{"compound": "thortveitite-type Mn2As2O7", "method": "r²SCAN+U", "mass density [g/cc]": 4.41, "signed distance to the hull of all other phases (positive above) [meV/atom]": -8}
{"compound": "Ge1 In2 Se4", "space_group": "C2/m, no. 12", "method": "r²SCAN", "mass density [g/cc]": 5.78, "signed distance to the hull of all other phases (positive above) [meV/atom]": 80, "atomization energy per atom [eV atom⁻¹]": 3.18}